DFT results

At the r²SCAN level, La substituting for Hf in a TiN(001)/monoclinic HfO$_{2}$(010)/TiN(001) stack carrying 7.5 extra O atoms per nm² (interface 1, m-HfO$_{2}$ side, 3.0 Å from the electrode's surface plane, site bonded to 7 O, 9.4×10¹³ /cm²) (remark: one site in one model; includes another atom's leaving its site; includes a wider rearrangement of the stack; only its sign was checked against measurements) shows a change in the barrier to electrons at the gate electrode (positive when the effective work function goes up) of 0.26 eV. According to r²SCAN, F on O's site in a stack of orthorhombic Hf0.5Zr0.5O2 between W(001) electrodes with 6.0 more O per nm² (2.4 Å from the outermost electrode layer at interface 1, site with 1 W + 2 Zr nearest neighbours, areal density 7.5×10¹³ cm⁻²) (remark: one site in one model; only its sign was checked against measurements) has a change in the barrier to electrons at the gate electrode (positive when the effective work function goes up) of -0.08 eV. According to r²SCAN, Cl on O's site in a stack of monoclinic ZrO2(010) between TiN(001) electrodes with 5.5 more O per nm² (2.1 Å from the electrode's outer plane at interface 1, at a site bonded to 1 Ti + 2 Zr, 9.2×10¹³ per cm²) (remark: one site in one model; only its sign was checked against measurements) has a change in the barrier to electrons at the gate electrode (positive when the effective work function goes up) of -0.06 eV.